DFT results

rev-vdW-DF2//r2SCAN+rVV10 predicts that the reaction SbH3(g) → SbH2* + H* (dissociative adsorption) at the two atoms of one dimer (bare Si and bare Si) on otherwise H-covered Si(001)-2×1 (2.36 nm² cell) (remark: not checked against measurements) has an adsorption energy before reaction (negative if bound) of -0.66 eV and a reaction energy (from the separated reactants to the product) of -2.54 eV.

rev-vdW-DF2//r2SCAN+rVV10 predicts that the etch step (*O)3Si(SH) + HF(g) → (*O)2SiF(SH) + *OH (HF breaking the Si-O back bond) on α-cristobalite SiO2(101) with 4.9 single silanols per nm² (1.63 nm² cell) (remark: not checked against measurements) has an adsorption energy before reaction (negative if bound) of -0.50 eV, a reaction energy (from the separated reactants to the product) of 0.64 eV and a reaction energy (from the separated reactants to the product, at the best site found) of -0.32 eV.